DFT results

With DFT (PBEsol), we obtain for Al3As4In3P2 in No. 156 a CBM effective mass of 0.06 m_e.
Calculations on C7H5ClO2 in P21 with r2SCAN+rVV10 (remark: doubtful) yield a CBM effective mass of 3.31 m_e.
With r2SCAN meta-GGA, we obtain for Pb2NaCuS2F2 in P-4m2 a CBM effective mass of 0.47 m_e.
With r2SCAN meta-GGA, we obtain for RaAg2SiS4 in I222 (+1.2% shear strain between [010] and [001]) a CBM effective mass of 0.28 m_e.
With BEEF-vdW, we obtain for AlGeTaO6 in P42nm a CBM effective mass of 0.76 m_e.
Calculations on GaInLi2SSe3 in No. 1 with r2SCAN meta-GGA yield a CBM effective mass of 0.28 m_e.
Calculations on Tl2Ti2O7 in C2/m with DFT-LDA yield a CBM effective mass of 0.77 m_e.
With rSCAN, we obtain for YGaO3 in Pm-3m a CBM effective mass of 0.52 m_e.
Calculations on HgMg2Te4Zn in No. 8 with MGGAC yield a CBM effective mass of 0.22 m_e.
With HSE06 hybrid DFT, we obtain for chalcopyrite GaLiSe2 a CBM effective mass of 0.26 m_e.
With SCAN, we obtain for Cl8Cs2Hg2Pd in No. 12 a CBM effective mass of 2.34 m_e.
With r2SCAN meta-GGA, we obtain for Sc2LiAgTe4 in Ima2 (remark: doubtful) a CBM effective mass of 0.62 m_e.
With DFT-LDA, we obtain for HfS3 in No. 11 a CBM effective mass of 0.58 m_e.
With SCAN, we obtain for ordered In0.5Al0.5P in No. 156 a CBM effective mass of 0.35 m_e.
Calculations on chalcopyrite AlCuSe2 in No. 122 (uniaxial strain ∥ [001]: -0.5%) with r2SCAN meta-GGA yield a CBM effective mass of 0.15 m_e.
Calculations on C5H5Cl3Zr in No. 11 (at a pressure of 1.5 GPa) with rVV10 yield a CBM effective mass of 1.76 m_e.
With DFT-LDA, we obtain for cubic perovskite BaSiO3 in Pm-3m a CBM effective mass of 0.24 m_e.
With rVV10, we obtain for Cl8Ge3 in No. 219 a CBM effective mass of 0.94 m_e.
With HSE06 hybrid DFT, we obtain for BeCd6Se7 in R3 a CBM effective mass of 0.13 m_e.
With mTASK, we obtain for Mg4RbSb3 in No. 123 (uniaxial strain ∥ [001]: -0.5%) a CBM effective mass of 0.41 m_e.
Measurements on unstrained AsGa (phase not stated) find an electron mass of 0.067 m_e (Γ minimum). Calculations on wurtzite AsGa in No. 186 ([0001]–[1-100] shear strain: +1.8%) with r2SCAN+D4 yield a CBM effective mass of 0.06 m_e.
Calculations on double perovskite AlNbO6Sr2 (under biaxial strain of +1.5% in the (111) plane) with r2SCAN meta-GGA (remark: doubtful: the result may have an error that comes from the set-up or the analysis) yield a CBM effective mass of 0.98 m_e.
Calculations on C18H12N2Te2 in No. 5 with HSEsol yield a CBM effective mass of 1.04 m_e.
Calculations on Be2CuInTe4 in No. 121 with MS2 yield a CBM effective mass of 0.33 m_e.
Calculations on ordered Hg0.6Zn0.4S in No. 119 with LAK yield a CBM effective mass of 0.10 m_e.
With r2SCAN+SOC, we obtain for Li4SSe3Te4Y4 in No. 6 (remark: doubtful) a CBM effective mass of 1.01 m_e.
With r2SCAN meta-GGA, we obtain for B2K4LiNaP4 in No. 8 a CBM effective mass of 0.97 m_e.
With r2SCAN+rVV10, we obtain for GaIn3O8Sr2 in No. 166 a CBM effective mass of 0.30 m_e.
With GLLB-SC, we obtain for CdHgMg2Te4 in No. 82 (under biaxial strain of -1.5% in the (001) plane) a CBM effective mass of 0.16 m_e.
Calculations on Mg7S5Se2 in No. 166 (under biaxial strain of -1.6% in the (0001) plane) with mBJ yield a CBM effective mass of 0.37 m_e.
Calculations on Br3CF3Ge in No. 12 (at a pressure of 1 GPa) with r2SCAN+rVV10 yield a CBM effective mass of 1.52 m_e.
Calculations on Al2GeS in I-42d (at 2 GPa) with DFT (PBEsol) yield a CBM effective mass of 0.29 m_e.